{"formula": "Ca2IrPdZn (100)", "sg": "Imm2", "case": "8.3 Å film", "xc": "PBEsol", "remark": "doubtful", "density of states within about 0.2 eV of the Fermi level [states/eV per atom]": 0.423}
{"formula": "MnAlSi", "sg": "Pnma", "case": "(010) surface, 6.0 Å film", "xc": "PBEsol", "largest spin moment on one atom [μB]": 2.714}
{"formula": "2H-molybdenum ditelluride", "sg": "P6_3/mmc", "case": "Al on the Mo site, 1 in 8", "xc": "optB88-vdW", "remark": "doubtful: the moment doesn't fit the electron count, so bands are partly filled on this k-mesh", "net spin moment of the cell [μB]": 0.829, "largest spin moment on one atom [μB]": 0.196}
{"formula": "Ca4Ir (001)", "sg": "I4_1/amd", "case": "6.1 Å film", "xc": "PBEsol", "density of states within about 0.4 eV of the Fermi level [states/eV per atom]": 0.684}
{"formula": "Zr2N2Se", "sg": "P6_3/mmc", "case": "Ge on the N site, 1 in 16", "xc": "r2SCAN+D3(BJ)-ATM", "net spin moment of the cell [μB]": 1, "largest spin moment on one atom [μB]": 0.189}
{"formula": "Mg4RhAu2Ag", "sg": "R-3m", "xc": "BEEF-vdW", "density of states within about 0.4 eV of the Fermi level [states/eV per atom]": 0.327}
{"formula": "Zr5FeZn4", "sg": "P4/mmm", "xc": "PET-OMat-S (machine-learned potential)", "bulk modulus [GPa]": 109}
{"formula": "Mg3BN3 (magnesium boron nitride)", "sg": "P6_3/mmc", "case": "As on the Mg site (4-fold site), 1 in 18", "xc": "r2SCAN", "lattice constant a [Å]": 3.601, "lattice constant c [Å]": 15.75, "mean distance from the doped site to its 4 nearest neighbours [Å]": 2.366, "change in volume per atom [%]": 2.104}
{"formula": "Hg2AlGa3Se4", "sg": "Cm", "xc": "AK13", "hole mass (harmonic mean over directions) [m_e]": 1.593}
{"formula": "Hf2MoO6", "sg": "P-1", "xc": "PBEsol+DMFT", "largest lasting moment of a d shell in the paramagnet [μB]": 1.752, "largest instantaneous moment of a d shell [μB]": 2.167}
{"formula": "Y2Pt3CuGa4", "sg": "P-4m2", "case": "neutral Pt on the Ga site (site 3 of 3), 30-atom cell", "xc": "HSE06", "density of states within about 0.4 eV of the Fermi level [states/eV per atom]": 0.413}
{"formula": "Rb2AgTaS4", "sg": "Fddd", "case": "(010) surface, 10.1 Å film", "xc": "r2SCAN", "theoretical band gap [eV]": 2.0}